| Formula | Space group | System | Method | Result |
|---|---|---|---|---|
| orthorhombic Mg5ZnSe6 | Cmmm, No. 65 | Br on the Se site (site 4 of 4), doped with 8.33% bromine | vdW-DF-cx | calculated widest gap near the Fermi level 0.962 eV; calculated gap between filled and empty levels 0.000 eV |
| Ru | Fm-3m | neutral N interstitial, 27-atom cell | PBE | density of states within about 0.4 eV of the Fermi level 0.960 states/eV per atom |
| CrB-type CaSi(001) slab | Cmcm, No. 63 | 13.5 Å thick film | PBEsol | work function 3.30 eV |
| ScCuSi | - | (10-10) film, about 11 Å thick (on the ordered crystal's own axes), with Mg for the outermost Sc | PBEsol | mean distance to the nearest neighbour 2.525 Å; height between the outermost atoms 9.975 Å; distance from a replaced site to the nearest atom of the rest of the film 2.657 Å |